Calculated properties

Within RPBE//rev-vdW-DF2, the reaction CNC(CH2)NC* → CH2CNC* + CN* on Ru(0001) precovered with 3.9 CN per nm² (1.02 nm² cell) (remark: the layer rearranges into a higher form than its reference, and a lower one may exist) is found to have an activation energy from the adsorbed reactant of 1.13 eV and a reverse activation barrier from the separately adsorbed products of 0.57 eV.
CH₃CH₂NHCH₃(ads) → CH₃CHNHCH₃(ads) + H(ads) on Ni-terminated δ-Ni₂Si(100) (axes b < a < c) was studied in r2SCAN+rVV10//rev-vdW-DF2 (remark: the same calculation in rev-vdW-DF2 missed its lab check), where its activation energy from the adsorbed reactant equals 1.12 eV and its transition-state energy referenced to the vapour-phase reactant equals -0.65 eV.
Within rev-vdW-DF2, the reaction Al(EtCp)(CH3)2* → Al(EtCp)(CH3)* + CH3* on Al/Ir-terminated IrAl(110) (remark: this method missed its lab check) is found to have an activation energy from the adsorbed reactant of 0.31 eV and a transition-state energy referenced to the vapour-phase reactant of -2.85 eV.
the reaction Rh(acac)(cod)* → Rh(cyclo[CH2CH2CHCHCH2CHCHCH])(acac)* + H* on Rh(111) precovered with 5.1 H per nm² (1.57 nm² cell, acac: acetylacetonate, cod: 1,5-cyclooctadiene) was studied in rev-vdW-DF2 (remark: this method missed its lab check on clean surfaces' barriers), where its activation energy from the adsorbed reactant equals 0.86 eV.
the reaction cyclo[CH2CHCHCHCHCH]* → C6H6* + H* on Si-terminated TiSi(210) (axes b < c < a) was studied in optB88-vdW//rev-vdW-DF2 (remark: the same calculation in rev-vdW-DF2 missed its lab check), where its activation energy from the adsorbed reactant equals 0.39 eV.
Within RPBE//rev-vdW-DF2, the reaction SiH3N(C(CH3)(NCH3))(CH3)* → Me-amd* + SiH3* on Sc/Si-terminated ScSi(010) (axes c < a < b) (Me-amd: N,N'-dimethylacetamidinate) (remark: it probably has a faster way to split) is found to have an activation energy from the adsorbed reactant of 0.14 eV and a transition-state energy referenced to the vapour-phase reactant of -0.74 eV.
the decomposition of adsorbed Al(CH₃CH(CH₂)CH₃)Cl₂ to surface-bound Al(CH₃CH(CH₂)CH₃)Cl and one Cl adatom on the Al-terminated (100) surface of RuAl was studied in RPBE//rev-vdW-DF2, where its activation energy from the adsorbed reactant equals 0.37 eV and its transition-state energy referenced to the vapour-phase reactant equals -0.83 eV.
Within optB88-vdW//rev-vdW-DF2, the reaction CH2NH* → CHNH* + H* on Al-terminated γ-TiAl(110) (remark: the same calculation in rev-vdW-DF2 missed its lab check) is found to have an activation energy from the adsorbed reactant of 0.29 eV and a transition-state energy referenced to the vapour-phase reactant of -1.31 eV.
AlH(CH₃)I(a) → Al(CH₃)I(a) + H(a) on Al₃Sc(111)-Al/Sc was studied in rev-vdW-DF2 (remark: this method missed its lab check), where its activation energy from the adsorbed reactant equals 0.03 eV and its transition-state energy referenced to the vapour-phase reactant equals -1.90 eV.
Ti(NH₂)Br(a) → Ti(NH)Br(a) + H(a) on TiN(100)-N/Ti was studied in optB88-vdW//rev-vdW-DF2 (remark: the same calculation in rev-vdW-DF2 missed its lab check; the barrier may be too low, as DFT didn't follow the whole path), where its activation energy from the adsorbed reactant equals 0.82 eV.
Within optB88-vdW//rev-vdW-DF2, the MoSi₂(10-11) surface reaction CH₃CCH* → CH₂CCH* + H* (hexagonal crystal structure, Si-terminated slab) (remark: the same calculation in rev-vdW-DF2 missed its lab check) is found to have an activation energy from the adsorbed reactant of 0.68 eV and a transition-state energy referenced to the vapour-phase reactant of -1.88 eV.
the reaction CO* → C* + O* on Al/Ni-terminated NiAl(110) precovered with 4.3 CO per nm² (in-plane cell area 0.94 nm²) was studied in r2SCAN+rVV10//rev-vdW-DF2 (remark: the same calculation in rev-vdW-DF2 missed its lab check on clean surfaces' barriers), where its activation energy from the adsorbed reactant equals 1.61 eV, its reverse activation barrier from the separately adsorbed products equals 2.19 eV, its transition-state energy referenced to the vapour-phase reactant equals 0.19 eV and its ΔE_TS relative to the clean surface (gas-phase reference for both) equals 0.08 eV.
Within optB88-vdW//rev-vdW-DF2, scission of COH* into CO* and H* on the (011) face of IrSi terminated by Si (axes b < a < c) (remark: the same calculation in rev-vdW-DF2 missed its lab check) is found to have an activation energy from the adsorbed reactant of 0.72 eV.
the decomposition of Ta(N(CH₃)₂)3* to Ta(N(CH₃)₂)2* and N(CH₃)₂* on the aluminum-terminated (110) surface of Al₃Ta was studied in RPBE//rev-vdW-DF2, where its activation energy from the adsorbed reactant equals 0.98 eV.
the loss of one Br atom from adsorbed SiHBr₃ to the Mo(110) surface, leaving SiHBr₂* and Br* was studied in rev-vdW-DF2 (remark: this method missed its lab check; it probably has a faster way to split), where its activation energy from the adsorbed reactant equals 0.00 eV and its transition-state energy referenced to the vapour-phase reactant equals -1.01 eV.
dissociation of adsorbed SiCl₃F into SiCl₃* and F* on Si-terminated Mo₃Si(110) was studied in optB88-vdW//rev-vdW-DF2 (remark: the same calculation in rev-vdW-DF2 missed its lab check; DFT didn't follow the whole path), where its activation energy from the adsorbed reactant equals 0.48 eV and its transition-state energy referenced to the vapour-phase reactant equals -0.03 eV.
the reaction Co(iPr-dad)2* → Co(CH3CH(CH3)NCHCNCH(CH3)CH3)(iPr-dad)* + H* on Si-terminated CoSi2(111) (iPr-dad: 1,4-diisopropyl-1,4-diazabutadiene) was studied in r2SCAN+rVV10//rev-vdW-DF2 (remark: the same calculation in rev-vdW-DF2 missed its lab check), where its activation energy from the adsorbed reactant equals 0.85 eV and its transition-state energy referenced to the vapour-phase reactant equals -0.59 eV.
Mo(NH)Br₃*-to-Mo(HBr)NBr₂* conversion on Mo/N-terminated beta-Mo₂N(001) was studied in optB88-vdW//rev-vdW-DF2 (remark: the same calculation in rev-vdW-DF2 missed its lab check; the program warned about an electronic state), where its activation energy from the adsorbed reactant equals 2.63 eV.
Within r2SCAN+rVV10//rev-vdW-DF2, the reaction SiBr2I2* → SiBrI2* + Br* on Si-terminated TaSi2(10-12) (remark: the same calculation in rev-vdW-DF2 missed its lab check; the path may rise further; only an estimate, as no saddle converged; further bonds break past the saddle) is found to have an activation energy from the adsorbed reactant of 0.36 eV and a transition-state energy referenced to the vapour-phase reactant of -0.29 eV.
Within r2SCAN+rVV10//rev-vdW-DF2, dissociation of adsorbed Nb(CH₃)₃Cl into Nb(CH₃)₃* and Cl* on Si-terminated NbSi₂(10-12) (remark: the same calculation in rev-vdW-DF2 missed its lab check; the barrier may be far too high, as the path may not begin at the reactant's lowest pose) is found to have an activation energy from the adsorbed reactant of 0.47 eV.
the reaction AlH3(N(CH3)3)* → AlH3* + N(CH3)3* on Al-terminated θ-CuAl2(001) was studied in r2SCAN+rVV10//rev-vdW-DF2 (remark: the same calculation in rev-vdW-DF2 missed its lab check), where its activation energy from the adsorbed reactant equals 0.97 eV and its transition-state energy referenced to the vapour-phase reactant equals -1.03 eV.
the splitting of SiClN(CH₃)₂* into N(CH₃)₂* and SiCl* on the silicon-terminated (021) face of ZrSi₂ (c the shortest axis, b the longest) was studied in RPBE//rev-vdW-DF2, where its activation energy from the adsorbed reactant equals 0.40 eV.
Within rev-vdW-DF2, scission of CH₃NH₂* into CH₃NH* and H* on the (011) face of PtSi terminated by Si (axes b < a < c) (remark: this method missed its lab check) is found to have an activation energy from the adsorbed reactant of 0.91 eV and a transition-state energy referenced to the vapour-phase reactant of -0.59 eV.
cleavage of chlorine from surface-bound SiH₃Cl, with SiH₃ and Cl both staying adsorbed, on C54-TiSi₂(111) terminated by silicon was studied in optB88-vdW//rev-vdW-DF2 (remark: the same calculation in rev-vdW-DF2 missed its lab check; a pose with a barely broken bond is lower), where its activation energy from the adsorbed reactant equals 0.37 eV.
Within rev-vdW-DF2, SiHCl₃(a) → SiCl₃(a) + H(a) on CoSi(100)-Co/Si (remark: this method missed its lab check; a pose with a barely broken bond is lower; it probably has a faster way to split; an earlier saddle may be higher; further bonds break past the saddle) is found to have an activation energy from the adsorbed reactant of 0.01 eV.
Within r2SCAN+rVV10//rev-vdW-DF2, dissociation of adsorbed SiCl₃F into SiCl₂F* and Cl* on Si-terminated Mo₅Si₃(110) (remark: the same calculation in rev-vdW-DF2 missed its lab check) is found to have an activation energy from the adsorbed reactant of 0.68 eV and a transition-state energy referenced to the vapour-phase reactant of 0.27 eV.
Within rev-vdW-DF2, scission of surface-bound CH₂CCCHCH₂CHC into surface-bound CCHCH₂CHC and CH₂C on Ir(111) (remark: this method missed its lab check) is found to have an activation energy from the adsorbed reactant of 0.80 eV.
Within rev-vdW-DF2, the loss of one H atom from adsorbed C₂H₅ to the W(110) surface, leaving CH₃CH* and H* (remark: this method missed its lab check) is found to have an activation energy from the adsorbed reactant of 0.44 eV.
the reaction SiN* → N* + Si* on Si-terminated tetragonal WSi2(112) was studied in rev-vdW-DF2 (remark: this method missed its lab check; the surface itself rearranges; the saddle has no imaginary mode on a rigid slab), where its activation energy from the adsorbed reactant equals 0.52 eV.
Within optB88-vdW//rev-vdW-DF2, the reaction Hf(N(CH3)2)3N* → Hf(N(CH3)2)2N* + N(CH3)2* on Hf/N-terminated HfN(100) (remark: the same calculation in rev-vdW-DF2 missed its lab check; the program warned about an electronic state) is found to have an activation energy from the adsorbed reactant of 1.12 eV.
bond cleavage in Ta(CH₃O)₂(NH)* yielding Ta(CH₃O)₂N* + H* on ε-TaN(10-11) terminated by N atoms was studied in r2SCAN+rVV10//rev-vdW-DF2 (remark: the same calculation in rev-vdW-DF2 missed its lab check), where its activation energy from the adsorbed reactant equals 1.02 eV.
the dissociation of adsorbed SiF₂I into adsorbed SiF₂ and I on Ni/Si-terminated NiSi(010) (b < a < c setting) was studied in r2SCAN+rVV10//rev-vdW-DF2 (remark: the same calculation in rev-vdW-DF2 missed its lab check), where its activation energy from the adsorbed reactant equals 0.19 eV.